| compound | symmetry | functional | volume-normalised absorption cross-section of a small spherical particle in water over 400–700 nm [μm²/μm³] | volume-normalised absorption cross-section of a small spherical particle in water over 700–1350 nm [μm²/μm³] |
|---|---|---|---|---|
| tetragonal La₃Pt₂Si₂N₃ | I4/mmm, tetragonal | DFT (r2SCAN) | 14 | 11 |
| PtTeCl | P42/mmc | r2SCAN+rVV10 | 24 | 1.0 |
| tetragonal La₃Ag | P4/mmm, tetragonal | DFT (r2SCAN) | 19 | 3.9 |
| orthorhombic BaZnIn₂Ge | Imm2, orthorhombic | DFT (r2SCAN) | 12 | 5.0 |
| Nb6RuIr | Pm-3 | DFT (r2SCAN) | 8.9 | 2.8 |
| triclinic V₆Ga₂Al | P-1, triclinic | DFT (r2SCAN) | 11 | 4.1 |
| Sc5CSe4 | I4/mmm | DFT (r2SCAN) | 12 | 18 |
| monoclinic Ba₂Pt₆SnSi | C2/m, monoclinic | DFT (r2SCAN) | 17 | 5.9 |
| tetragonal Ti₁₀NiSnSb₄ | I422, tetragonal | DFT (r2SCAN) | 15 | 6.2 |
| Ti6Si2B | P-62m | DFT (r2SCAN) | 14 | 4.0 |
| La4Sb2AsS | P2/m | r2SCAN+rVV10 | 11 | 4.1 |
| orthorhombic Ca₂Mg₅Ag₅ | Pmmm, orthorhombic | DFT (r2SCAN) | 30 | 2.3 |
| Sc2Ni6P5 | I4/mmm | DFT (r2SCAN) | 17 | 7.0 |
| orthorhombic Sc₆Pd₅Zn | Cmmm, orthorhombic | DFT (r2SCAN) | 30 | 6.9 |
| tetragonal Ba₂Mg₃In₄Al | P-4m2, tetragonal | DFT (r2SCAN) | 14 | 7.1 |
| MgZrRh2 | Fm-3m | DFT (r2SCAN) | 17 | 5.2 |